formula & space group & system & functional & remark & result \\
\hline
Cr$_{2}$Se$_{2}$Te & - & sheet, bilayer, one layer rotated by 180°, Te directly above Cr & LDA+U & doubtful & vacuum work function 5.85 eV \\
Hf$_{3}$CN & R$\bar{3}$, No. 148 & - & MS2 & - & N(E) within ~0.4 eV of E$_{F}$ 0.536 states/eV per atom \\
WS$_{2}$ & - & sheet, parallel bilayer, S-on-S stacking & optB88-vdW & - & calculated E$_{g}$^dir 1.811 eV \\
TiVCN & P4/mmm, No. 123 & - & GGA-PBEsol & - & calculated bandgap energy 0.00 eV \\